Calculated properties

LuCu4In [F-43m] / GGA-PBEsol / mean atomic volume 14.7 A^3/atom
titanium vanadium ruthenium nitride TiV2RuN2 [Imm2, no. 44] / SevenNet-0 (machine-learned potential) / mean atomic volume 10.9 A^3/atom
Rb2PdF3Cl [Amm2, no. 38] / PET-MAD-S 1.6 (machine-learned potential) / mean atomic volume 22.2 A^3/atom
barium copper phosphide BaCu2P4 [Fddd, no. 70] / r2SCAN meta-GGA / mean atomic volume 21.1 A^3/atom